Relaxed structures from a DFT study of Cr on Ga's site at the Ga core of the Lomer edge dislocation in GaAs (F-43m)

They can include metastable forms and reference structures, such as a clean host or a free molecule. Learned potentials proposed many of the starting structures, and made any amorphous part.

The defect in the dipole's cell (As280CrGa279, charge +1, net moment 3.8 μB), relaxed in r2SCAN:
560
Lattice="19.9079 -20.1493 -2.0116 19.9108 20.1493 1.9971 0 0 16.0337" pbc="T T T"
Ga 19.951 -18.008 -0.009
As 22.042 -16.566 -0.01
As 18.073 -16.518 -0.011
Ga 20.443 -12.254 -0.01
Ga 24.435 -12.285 -0.009
Ga 16.554 -12.152 -0.013
Ga 12.634 -11.977 -0.007
As 26.513 -10.885 -0.009
As 18.534 -10.757 -0.009
As 22.455 -10.816 -0.01
As 10.617 -10.669 -0.005
As 14.645 -10.684 -0.01
Ga 8.618 -6.666 -0.005
Ga 12.599 -6.675 -0.007
Ga 16.503 -6.565 -0.008
Ga 20.373 -6.479 -0.009
Ga 24.38 -6.471 -0.01
Ga 28.468 -6.38 -0.01
Ga 32.576 -6.383 -0.01
As 10.613 -5.363 -0.004
As 6.714 -5.213 -0.007
As 14.507 -5.225 -0.005
As 18.36 -5.038 -0.008
As 22.321 -5.028 -0.009
As 26.357 -4.976 -0.01
As 34.683 -4.982 -0.01
As 30.522 -4.857 -0.011
Ga 9.388 -1.239 -0.005
Ga 11.823 -1.242 -0.003
Ga 5.536 -0.816 -0.008
Ga 15.677 -0.824 -0.006
Ga 1.526 -0.75 -0.035
Ga 19.695 -0.744 -0.007
Ga 23.732 -0.699 -0.009
Ga 37.313 -0.708 -0.019
Ga 27.822 -0.621 -0.01
Ga 33.228 -0.623 -0.013
As 19.548 -19.406 1.996
Ga 18.294 -15.101 1.996
Ga 22.259 -15.145 1.995
As 20.329 -13.676 1.995
As 24.347 -13.74 1.994
As 16.479 -13.522 1.997
Ga 18.535 -9.364 1.996
Ga 22.457 -9.371 1.994
Ga 26.502 -9.395 1.994
Ga 10.613 -9.326 1.998
Ga 14.635 -9.339 1.996
As 8.603 -8.008 2
As 12.629 -8.019 1.997
As 16.582 -7.934 1.997
As 20.473 -7.902 1.996
As 24.465 -7.931 1.994
As 28.512 -7.877 1.994
Ga 10.605 -4.032 2
Ga 6.83 -3.858 2.002
Ga 14.385 -3.863 1.997
Ga 18.164 -3.627 1.996
Ga 22.135 -3.598 1.995
Ga 26.224 -3.521 1.994
Ga 34.824 -3.524 1.992
Ga 30.525 -3.364 1.993
As 8.783 -2.515 1.999
As 12.435 -2.517 2.002
As 5.109 -2.208 1.999
As 16.113 -2.215 1.998
As 20.051 -2.148 1.997
As 24.061 -2.118 1.995
As 36.984 -2.12 1.99
As 28.224 -2.023 1.994
As 32.824 -2.024 1.992
Ga 8.179 1.907 1.999
Ga 13.04 1.905 2.001
Ga 4.048 2.094 1.995
Ga 17.177 2.094 1.999
Ga 21.193 2.144 1.997
Ga 25.132 2.206 1.996
Ga 35.921 2.202 1.988
Ga 28.794 2.684 1.993
Ga 32.259 2.684 1.993
As 10.615 3.102 2.001
As 6.24 3.466 2
As 14.989 3.458 2.002
As 19.098 3.579 2
As 23.07 3.638 1.998
As 26.771 3.936 1.994
As 34.283 3.933 1.991
As 30.526 4.282 1.993
Ga 8.606 7.722 2.006
Ga 12.632 7.715 2.003
Ga 16.705 7.859 2.001
Ga 20.698 7.896 1.999
Ga 24.594 8.01 1.996
Ga 28.51 8.176 1.994
As 10.619 9.243 2.003
As 14.627 9.258 2.002
As 18.684 9.33 2.001
As 22.607 9.396 1.998
As 26.502 9.478 1.996
Ga 24.624 13.604 1.986
Ga 16.745 13.665 2.004
Ga 20.761 13.673 1.996
As 18.799 15.101 2.01
As 22.763 15.135 1.983
Ga 19.951 -18.008 4.001
As 22.042 -16.566 4
As 18.073 -16.518 4.002
Ga 20.442 -12.254 4
Ga 24.435 -12.285 3.998
Ga 16.553 -12.152 4.006
Ga 12.632 -11.976 4.003
As 26.513 -10.885 3.997
As 18.534 -10.757 4.001
As 22.455 -10.816 3.999
As 10.615 -10.667 4.004
As 14.644 -10.683 4.004
Ga 8.622 -6.668 4.006
Ga 12.601 -6.676 4
Ga 16.503 -6.564 4.001
Ga 20.374 -6.479 3.999
Ga 24.381 -6.471 3.998
Ga 28.469 -6.38 3.998
Ga 32.579 -6.382 3.997
As 10.616 -5.364 4.004
As 6.717 -5.218 4.007
As 14.507 -5.224 4.002
As 18.36 -5.038 4
As 22.321 -5.028 4
As 26.358 -4.976 3.998
As 34.688 -4.978 3.996
As 30.524 -4.856 3.997
Ga 9.39 -1.24 4.004
Ga 11.825 -1.243 4.005
Ga 5.543 -0.821 4.007
Ga 15.677 -0.824 4.002
Ga 1.535 -0.738 4.008
Ga 19.695 -0.744 4.001
Ga 23.732 -0.699 4
Ga 37.317 -0.702 3.995
Ga 27.822 -0.621 3.998
Ga 33.229 -0.622 3.996
As 7.742 0.527 4.005
As 13.481 0.521 4.006
As 3.671 0.697 4.007
As 17.557 0.691 4.003
As 21.589 0.744 4.001
As 25.625 0.818 4
As 35.425 0.817 3.994
As 29.282 1.346 3.997
As 31.769 1.346 3.997
Ga 10.615 4.63 4.005
Ga 6.403 4.906 4.005
Ga 14.826 4.903 4.005
Ga 18.882 5.003 4.004
Ga 22.851 5.053 4.002
Ga 26.68 5.309 3.999
Ga 34.373 5.305 3.996
Ga 30.525 5.582 3.998
As 8.582 6.211 4.005
As 12.649 6.207 4.005
As 16.792 6.403 4.006
As 20.813 6.473 4.004
As 24.666 6.634 4.001
As 28.516 6.844 4
As 32.536 6.84 3.996
Ga 10.618 10.748 4.006
Ga 14.635 10.747 4.007
Ga 18.682 10.778 4.004
Ga 22.605 10.791 4.001
Ga 26.503 10.83 3.997
As 16.669 12.21 4.008
As 20.665 12.25 4.002
As 24.551 12.232 3.994
As 12.628 12.271 4.005
Ga 22.971 16.53 4
Ga 19.002 16.55 4
As 21.084 18.004 3.99
As 19.546 -19.409 6.007
Ga 18.305 -15.118 6.016
Ga 22.262 -15.142 6.004
As 20.33 -13.677 6.005
As 24.352 -13.738 6.001
As 16.488 -13.534 6.013
Ga 18.536 -9.363 6.005
Ga 22.459 -9.37 6.003
Ga 26.503 -9.396 6.002
Ga 10.612 -9.325 6.009
Ga 14.633 -9.334 6.006
As 8.603 -8.008 6.012
As 12.627 -8.016 6.007
As 16.582 -7.933 6.005
As 20.475 -7.901 6.004
As 24.466 -7.931 6.002
As 28.512 -7.877 6.002
Ga 10.605 -4.032 6.008
Ga 6.83 -3.858 6.013
Ga 14.385 -3.863 6.006
Ga 18.164 -3.627 6.004
Ga 22.135 -3.598 6.004
Ga 26.224 -3.521 6.002
Ga 34.824 -3.524 6.001
Ga 30.525 -3.364 6.002
As 8.783 -2.515 6.008
As 12.435 -2.517 6.011
As 5.109 -2.208 6.015
As 16.113 -2.215 6.007
As 20.052 -2.148 6.005
As 24.061 -2.118 6.004
As 36.984 -2.121 5.999
As 28.224 -2.023 6.002
As 32.824 -2.024 6
Ga 8.179 1.907 6.011
Ga 13.04 1.904 6.009
Ga 4.048 2.093 6.02
Ga 17.177 2.094 6.007
Ga 21.193 2.144 6.005
Ga 25.132 2.206 6.005
Ga 35.922 2.202 6
Ga 28.794 2.684 6.002
Ga 32.259 2.683 6.001
As 10.614 3.102 6.009
As 6.24 3.466 6.011
As 14.989 3.457 6.01
As 19.098 3.579 6.008
As 23.07 3.637 6.006
As 26.771 3.936 6.003
As 34.283 3.933 6
As 30.526 4.281 6.001
Ga 8.606 7.721 6.005
Ga 12.631 7.713 6.008
Ga 16.707 7.859 6.009
Ga 20.7 7.898 6.007
Ga 24.594 8.012 6.005
Ga 28.506 8.181 6.003
As 10.619 9.243 6.007
As 14.626 9.256 6.008
As 18.686 9.332 6.008
As 22.608 9.398 6.006
As 26.498 9.486 6.005
Ga 24.631 13.592 6.006
Ga 16.757 13.677 6.008
Ga 20.765 13.673 6.007
As 18.817 15.121 6.006
As 22.774 15.117 6.006
Ga 19.99 -18.043 8.026
As 22.063 -16.567 8.006
As 18.099 -16.548 8.026
Ga 20.445 -12.253 8.009
Ga 24.437 -12.286 8.006
Ga 16.553 -12.147 8.011
Ga 12.634 -11.976 8.011
As 26.515 -10.885 8.006
As 18.535 -10.756 8.009
As 22.457 -10.816 8.007
As 10.617 -10.669 8.012
As 14.643 -10.68 8.01
Ga 8.617 -6.665 8.017
Ga 12.598 -6.673 8.01
Ga 16.504 -6.564 8.009
Ga 20.374 -6.478 8.008
Ga 24.381 -6.471 8.007
Ga 28.468 -6.381 8.006
Ga 32.575 -6.384 8.004
As 10.612 -5.362 8.014
As 6.714 -5.212 8.021
As 14.507 -5.224 8.01
As 18.36 -5.038 8.009
As 22.322 -5.028 8.008
As 26.357 -4.976 8.007
As 34.682 -4.982 8.003
As 30.522 -4.857 8.006
Ga 9.389 -1.239 8.014
Ga 11.824 -1.243 8.015
Ga 5.537 -0.816 8.022
Ga 15.677 -0.824 8.011
Ga 19.695 -0.744 8.009
Ga 23.732 -0.699 8.008
Ga 37.313 -0.708 8.008
Ga 27.822 -0.621 8.007
Ga 33.228 -0.623 8.005
As 7.743 0.529 8.017
As 13.481 0.521 8.014
As 3.671 0.708 8.04
As 17.557 0.691 8.011
As 21.59 0.744 8.01
As 25.626 0.818 8.009
As 35.425 0.815 8.004
As 29.283 1.346 8.006
As 31.77 1.346 8.005
Ga 10.621 4.633 8.01
Ga 6.422 4.926 8.002
Ga 14.828 4.903 8.013
Ga 18.883 5.003 8.012
Ga 22.852 5.053 8.01
Ga 26.682 5.308 8.007
Ga 34.376 5.303 8.006
Ga 30.528 5.581 8.005
As 8.595 6.222 8.008
As 12.653 6.209 8.012
As 16.794 6.404 8.013
As 20.814 6.473 8.011
As 24.667 6.634 8.008
As 28.517 6.843 8.005
As 32.54 6.839 8.005
Ga 10.617 10.746 8.012
Ga 14.635 10.747 8.01
Ga 18.681 10.778 8.013
Ga 22.605 10.791 8.011
Ga 26.503 10.83 8.012
As 16.669 12.21 8.007
As 20.665 12.249 8.012
As 24.551 12.232 8.017
As 12.628 12.27 8.012
Ga 19.002 16.55 8.013
Ga 22.971 16.53 8.012
As 21.085 18.004 8.02
Ga 1.526 -0.75 8.051
As 19.622 -19.522 10.014
Ga 18.302 -15.106 10.013
Ga 22.264 -15.145 10.012
As 20.334 -13.676 10.012
As 24.353 -13.739 10.011
As 16.484 -13.527 10.014
Ga 18.536 -9.362 10.013
Ga 22.459 -9.371 10.011
Ga 26.503 -9.396 10.011
Ga 10.613 -9.326 10.016
Ga 14.633 -9.334 10.013
As 8.604 -8.01 10.019
As 12.627 -8.016 10.015
As 16.582 -7.932 10.013
As 20.475 -7.901 10.012
As 24.466 -7.931 10.011
As 28.512 -7.877 10.01
Ga 10.598 -4.03 10.017
Ga 14.384 -3.864 10.014
Ga 6.816 -3.848 10.027
Ga 18.163 -3.626 10.013
Ga 22.134 -3.598 10.012
Ga 26.223 -3.522 10.011
Ga 34.812 -3.529 10.008
Ga 30.521 -3.363 10.01
As 8.776 -2.511 10.018
As 12.433 -2.52 10.019
As 5.095 -2.194 10.036
As 16.112 -2.215 10.015
As 20.051 -2.148 10.014
As 24.061 -2.118 10.012
As 36.967 -2.135 10.005
As 28.223 -2.024 10.011
As 32.817 -2.026 10.008
Ga 8.203 1.916 10.015
Ga 13.045 1.905 10.017
Ga 4.12 2.149 10.021
Ga 17.178 2.094 10.015
Ga 21.195 2.144 10.014
Ga 25.134 2.206 10.013
Ga 35.931 2.195 10.011
Ga 28.797 2.684 10.01
Ga 32.265 2.682 10.009
As 10.625 3.108 10.016
As 6.286 3.499 10.006
As 14.992 3.458 10.018
As 19.099 3.579 10.016
As 23.072 3.638 10.014
As 26.774 3.935 10.011
As 34.292 3.929 10.009
As 30.531 4.281 10.009
Ga 8.607 7.723 10.015
Ga 12.633 7.715 10.016
Ga 16.706 7.859 10.016
Ga 20.699 7.896 10.015
Ga 24.594 8.01 10.013
Ga 28.51 8.176 10.01
As 10.62 9.244 10.016
As 14.628 9.258 10.015
As 18.685 9.33 10.016
As 22.607 9.396 10.014
As 26.502 9.478 10.013
Ga 24.624 13.604 10.026
Ga 16.745 13.664 10.011
Ga 20.761 13.673 10.018
As 18.798 15.1 10.002
As 22.763 15.135 10.029
Ga 19.99 -18.043 12
As 22.063 -16.567 12.017
As 18.099 -16.548 11.998
Ga 20.445 -12.253 12.015
Ga 24.437 -12.286 12.015
Ga 16.553 -12.147 12.016
Ga 12.634 -11.976 12.019
As 26.515 -10.885 12.016
As 18.536 -10.756 12.017
As 22.457 -10.816 12.015
As 10.617 -10.669 12.02
As 14.644 -10.68 12.017
Ga 8.619 -6.667 12.023
Ga 12.598 -6.673 12.018
Ga 16.503 -6.564 12.017
Ga 20.373 -6.478 12.016
Ga 24.381 -6.471 12.015
Ga 28.468 -6.381 12.015
Ga 32.575 -6.384 12.014
As 10.612 -5.362 12.022
As 6.713 -5.219 12.024
As 14.506 -5.224 12.019
As 18.36 -5.037 12.017
As 22.321 -5.028 12.017
As 26.357 -4.976 12.015
As 34.68 -4.984 12.013
As 30.521 -4.857 12.014
Ga 9.398 -1.239 12.022
Ga 11.831 -1.246 12.023
Cr 1.692 -0.759 12.025
Ga 5.548 -0.767 12.024
Ga 15.678 -0.824 12.019
Ga 19.696 -0.744 12.018
Ga 23.733 -0.699 12.017
Ga 37.33 -0.725 12.011
Ga 27.823 -0.621 12.015
Ga 33.232 -0.625 12.012
As 7.771 0.54 12.022
As 13.483 0.522 12.023
As 17.558 0.691 12.02
As 21.59 0.745 12.018
As 3.723 0.807 12.025
As 25.626 0.818 12.017
As 35.439 0.803 12.011
As 29.287 1.345 12.014
As 31.774 1.345 12.013
Ga 10.623 4.635 12.022
Ga 6.425 4.927 12.022
Ga 14.829 4.904 12.022
Ga 18.883 5.003 12.02
Ga 22.852 5.053 12.019
Ga 26.682 5.308 12.015
Ga 34.377 5.304 12.012
Ga 30.529 5.58 12.013
As 8.597 6.224 12.022
As 12.655 6.21 12.022
As 16.794 6.404 12.022
As 20.814 6.473 12.02
As 24.667 6.633 12.017
As 28.518 6.842 12.015
As 32.54 6.838 12.012
Ga 10.617 10.746 12.022
Ga 14.634 10.746 12.02
Ga 18.678 10.776 12.02
Ga 22.602 10.789 12.019
Ga 26.506 10.824 12.017
As 16.666 12.208 12.018
As 20.661 12.246 12.019
As 24.554 12.221 12.019
As 12.627 12.269 12.021
Ga 18.968 16.514 12.006
Ga 22.933 16.56 12.042
As 20.987 17.997 12.074
As 19.546 -19.408 14.02
Ga 18.305 -15.119 14.008
Ga 22.263 -15.142 14.02
As 20.331 -13.677 14.018
As 24.352 -13.738 14.021
As 16.488 -13.534 14.014
Ga 18.536 -9.363 14.02
Ga 22.459 -9.37 14.019
Ga 26.502 -9.396 14.02
Ga 10.613 -9.326 14.024
Ga 14.633 -9.334 14.021
As 8.604 -8.011 14.027
As 12.627 -8.016 14.022
As 16.582 -7.933 14.022
As 20.475 -7.901 14.021
As 24.466 -7.931 14.02
As 28.511 -7.877 14.02
Ga 10.599 -4.031 14.025
Ga 14.384 -3.864 14.023
Ga 6.816 -3.848 14.022
Ga 18.163 -3.626 14.022
Ga 22.134 -3.598 14.021
Ga 26.222 -3.521 14.019
Ga 34.812 -3.529 14.018
Ga 30.522 -3.363 14.018
As 8.776 -2.512 14.023
As 12.433 -2.52 14.029
As 5.095 -2.194 14.012
As 16.111 -2.215 14.024
As 20.051 -2.148 14.022
As 24.06 -2.117 14.021
As 36.967 -2.134 14.017
As 28.223 -2.023 14.019
As 32.817 -2.025 14.017
Ga 8.203 1.917 14.029
Ga 13.045 1.905 14.027
Ga 4.121 2.149 14.028
Ga 17.178 2.094 14.024
Ga 21.195 2.144 14.022
Ga 25.134 2.206 14.021
Ga 35.931 2.195 14.01
Ga 28.797 2.684 14.018
Ga 32.265 2.682 14.017
As 10.625 3.108 14.028
As 6.286 3.5 14.038
As 14.992 3.459 14.027
As 19.099 3.58 14.025
As 23.072 3.637 14.023
As 26.774 3.935 14.019
As 34.292 3.929 14.015
As 30.532 4.28 14.018
Ga 8.607 7.723 14.029
Ga 12.633 7.715 14.027
Ga 16.706 7.859 14.026
Ga 20.698 7.896 14.024
Ga 24.594 8.01 14.021
Ga 28.51 8.176 14.019
As 10.62 9.244 14.027
As 14.627 9.258 14.026
As 18.684 9.331 14.025
As 22.606 9.395 14.023
As 26.502 9.478 14.021
Ga 24.628 13.591 14.022
Ga 16.745 13.663 14.025
Ga 20.754 13.67 14.024
As 18.793 15.101 14.023
As 22.766 15.11 14.023
As 7.743 0.529 16.027
As 13.481 0.521 16.031
As 3.671 0.709 16.009
As 17.557 0.691 16.028
As 21.59 0.745 16.027
As 25.626 0.819 16.026
As 35.425 0.815 16.017
As 29.283 1.346 16.023
As 31.77 1.346 16.022
Ga 10.622 4.634 16.034
Ga 6.422 4.927 16.043
Ga 14.828 4.904 16.031
Ga 18.882 5.003 16.029
Ga 22.852 5.053 16.027
Ga 26.682 5.308 16.023
Ga 34.377 5.303 16.018
Ga 30.529 5.58 16.022
As 8.595 6.223 16.037
As 12.653 6.21 16.032
As 16.793 6.404 16.031
As 20.813 6.473 16.029
As 24.667 6.633 16.025
As 28.518 6.842 16.023
As 32.54 6.838 16.02
Ga 10.617 10.746 16.032
Ga 14.634 10.747 16.031
Ga 18.678 10.776 16.03
Ga 22.602 10.789 16.027
Ga 26.506 10.823 16.026
As 16.666 12.208 16.031
As 20.661 12.246 16.028
As 24.554 12.221 16.025
As 12.627 12.27 16.031
Ga 18.967 16.515 16.039
Ga 22.932 16.56 16.003
As 20.987 17.998 15.97
